First-principles data

Q: What does r²SCAN give for RbLiWO₄ [Pc, monoclinic]?
A: The atomic volume is 19 Å³/atom.

Task: estimate the r²SCAN result for LuCuO₂ [R3̄m, rhombohedral].
Answer: electronic part of the relative permittivity at the r²SCAN level 4.79

Task: estimate the r²SCAN+rVV10 result for CsZnPO₄ (cesium zinc phosphate) [Pnma, orthorhombic].
Answer: density 4.26 g/cm³, energy above the convex hull of competing phases 15 meV atom⁻¹ and cohesive energy 4.83 eV atom⁻¹

Q: What does r²SCAN give for W₂TcAlSi₅ [Fmm2, orthorhombic]?
A: The density is 8.72 g/cm³, the energy above the convex hull of competing phases is 30 meV atom⁻¹, the cohesive energy is 5.86 eV atom⁻¹ and the DOS(EF) is 0.07 per eV per atom.

Q: What does HSE give for CuScOS [P4/nmm, tetragonal]?
A: The calculated smallest valence-to-conduction band separation at the same k-point is 2.66 eV.

Task: estimate the GGA-PBEsol result for NaCa3N [R3m].
Answer: 300 K nanowire resistivity for a square cross section 8 nm on a side 17.5 μΩ·cm

Task: estimate the r²SCAN+rVV10 result for CsBeNbO₄ [F4̄3m, cubic].
Answer: highest zone-centre vibrational wavenumber excluding the longitudinal-optical (LO) shift 984 cm^-1, position of the strongest Raman peak between 120 and 400 cm⁻¹ 327 cm^-1, dS/dΩ of the strongest Raman line within 120–400 cm⁻¹ 116.4 10⁻⁹ per cm and steradian, total Raman scattering efficiency in the 120–400 cm⁻¹ range (excluding LO modes) 120.1 10⁻⁹ per cm and steradian and integrated intensity of the strongest Raman peak between 120 and 400 cm⁻¹ relative to the whole spectrum 44 %

Q: What does r²SCAN give for TmZn₃ [Pnma, orthorhombic]?
A: The density is 8.73 g/cm³, the energy above the convex hull of competing phases is -10 meV atom⁻¹ and the DOS(EF) is 0.39 per eV per atom.